We ran DFT-PBEsol on YSc3B2N6 in Cm and found that its B-site bond length averaged over the 4 nearest neighbours is 2.078 Å.

When InBAsSb in Pm is calculated with DFT-r2SCAN, the B-site bond length averaged over the 4 nearest neighbours is 2.185 Å.